Computed values

We ran optB88-vdW//rev-vdW-DF2 on the elementary step TiI₄* + AlH₂* → AlH₂I* + TiI₃* on the Al-terminated (110) surface of γ-TiAl (remark: this method puts whole depositions too far uphill; an adsorbed state has a lower form, perhaps behind a barrier; a bond is so stretched that an adsorbate may be little more than its pieces) and found that its reaction energy with each species adsorbed separately is -1.67 eV.

When Mo(PhEt)2 adsorbed on Mo(110) precovered with 9.1 H per nm² (1.75 nm² cell, PhEt: ethylbenzene) is calculated with rev-vdW-DF2 (remark: this method missed its lab check on clean surfaces), the adsorbate binding energy (negative = attractive) is -1.91 eV and the adsorption energy difference from the bare surface (positive if weaker) is 0.29 eV.